Computed values

[RuI(H2O)5]⁺(aq), octahedral, S = 0
functional: B3LYP-D4/C-PCM with no outer waters
d(Ru–I): 2.741 Å
shortest Ru–O_w bond distance: 2.141 Å
maximum Ru–O distance to coordinated water: 2.170 Å